formula	space group	case	functional	net magnetic moment [μB/atom]
PbSc2RuO6	R3	+1% equibiaxial strain in (0001)	DFT-LDA	0.2
tetragonal manganese mononitride	-	+1.6% equibiaxial strain in (001)	optPBE-vdW	0.0
1T-vanadium(IV) selenide	-	[0001] axis strained uniaxially by -1%	AM05+SOC	0.2
LiPd2Ni9	P-3m1	-	r2SCAN meta-GGA	0.6